Computed values

HSE06 on r²SCAN+rVV10 geometries predicts that a (110) superlattice of perovskite SrTiO3 and CaHfO3 (1 and 1 cation planes in turn, stress-free) (remark: not checked against measurements) has an energy measured from the phase-separated perovskites 0.5 SrTiO<sub>3</sub> + 0.5 CaHfO<sub>3</sub> of 89.6 meV per formula unit.